Simulation summary

r²SCAN+U run on MnCrO3(OH) (Cc) finished: energy of formation = -1.86 eV per atom
DFT (r2SCAN) run on MgAlB2 (R3m) finished: energy of formation = -0.09 eV per atom